Simulation summary

compound & system & functional & remark & pair interaction energy at an interatomic distance of 0.25 Å [eV] & pair interaction energy at an interatomic distance of 0.3 Å [eV] & pair interaction energy at an interatomic distance of 0.35 Å [eV] & pair interaction energy at an interatomic distance of 0.4 Å [eV] & pair interaction energy at an interatomic distance of 0.45 Å [eV] & pair interaction energy at an interatomic distance of 0.5 Å [eV] \\
\hline
an isolated pair of neutral Cl and Ag atoms & lowest electronic state found, relative to the separate atoms & scalar-relativistic r²SCAN & not checked against measurements & 8486.8 & 5653.4 & 3900.7 & 2721.6 & 1956.2 & 1444.5 \\